First-principles data

Task: estimate the transition-state theory on r2SCAN+rVV10 (no better than guessing on published processes) result for the initial uptake of MoCl5 with no inhibitor on pristine Cu(111) compared to a-SiO₂ with a surface OH density of 4.1 per nm² (under 10 Pa of precursor) (remark: this method missed its lab check on sticking probabilities; first steps on ideal surfaces, not a film's selectivity; one patch of a glass that a learned potential made; the slab has a lower form; this approach missed its lab check on selectivity; uptake on Cu(111) may be too high; uptake on SiO2 may be too low).
Answer: log10[uptake rate on Cu(111) / uptake rate on SiO₂] at 250 °C 1.0, log10[uptake rate on Cu(111) / uptake rate on SiO₂] at 400 °C 1.8 and log10[uptake rate on Cu(111) / uptake rate on SiO₂] at 550 °C 2.2